crystal; case; functional; remark; ²⁷Al isotropic hyperfine coupling constant [MHz]; ²⁷Al dipolar hyperfine coupling b (A∥ = a_iso + 2b) [MHz]
2H-AlN; H_i-Ge_Al, charge -1, spin 1/2, about Cs symmetry, nucleus: Al with 4 N at 1.85 to 1.90 Å, 3.18 Å from the atom with the most spin; DD-PBE0 on HSE06 geometries; "this charge is never the stable one; the isotropic part lacks core polarization"; -5.92; -0.30